triclinic Na2HfSi2O7 (P-1), ion: Na, by: vacancy, directions: 1 | a search for hops corrected in HSE06 (with a learned potential, which alone relaxed some or all structures) | HSE06 migration energy for vacancy-mediated Na diffusion along the most favorable pathway: 0.59 eV
monoclinic Na3Cu2FeO6 (C2/m), ion: Na, by: vacancy, directions: 1 | a search for hops corrected in HSE06 (with a learned potential, which alone relaxed some or all structures) | HSE06 migration energy for vacancy-mediated Na diffusion along the most favorable pathway: 0.76 eV